[r2SCAN] ordered PbMnS1.5Te0.5 (space group Pm): calculated smallest direct gap = 1.586 eV
[MACE-MPA-0+D3(BJ) (machine-learned potential)] Al4TeSeS2Br4 (space group P1): shear modulus (Hill average) = 8.46 GPa, Young's modulus (Hill average) = 21.36 GPa, highest zone-centre vibration of the computed cell = 471.6 cm⁻¹, energy of mixing from Al2SeSBr2 and Al2TeSBr2 in the P-1 structure = 5.425 meV/atom, Poisson's ratio (Hill average) = 0.262
[vdW-DF3-opt1] tungsten(VI) oxide (space group P4/nmm), +4.5% shear strain between [001] and [110] (remark: without LO-TO splitting): top optical phonon = 1038 cm⁻¹
[PBEsol] ordered Cs1.5Rb0.5CuAs (space group Pm): energy of formation = -0.30 eV per atom
[BEEF-vdW] anti-CdCl2-type diyttrium carbide: density of states within about 0.2 eV of the Fermi level = 0.901 states/eV per atom, mean Fermi velocity = 2.107 10⁵ m/s
[PBEsol+DMFT] WCo2 (space group Immm): largest lasting moment of a d shell in the paramagnet = 0.303 μB, largest instantaneous moment of a d shell = 1.476 μB, mass enhancement of the quasiparticles = 1.525
[r2SCAN] MgPb2SSe2 (space group Cmc21): energy of formation = -0.92 eV per atom
[BEEF-vdW] paramontroseite VO2 (space group Pnma), +3.6% shear strain between [001] and [100]: calculated band gap = 0.00 eV [experiment: unstrained VO2 (phase not stated): band gap = 0.6 eV (insulating phase)]
[vdW-DF3-opt2] Ti4SiN3 (space group R-3m): density of states within about 0.2 eV of the Fermi level = 0.567 states/eV per atom
[r2SCAN] Ba2AgAu4Bi3 (space group P-4m2): energy of formation = -0.53 eV per atom
[r²SCAN+rVV10] MoPtNi2 (space group I-4m2): density of states within about 0.2 eV of the Fermi level = 0.742 states/eV per atom, mean Fermi velocity = 3.220 10⁵ m/s
[TASK] In3P2Sb (space group I-4m2): calculated smallest direct gap = 0.865 eV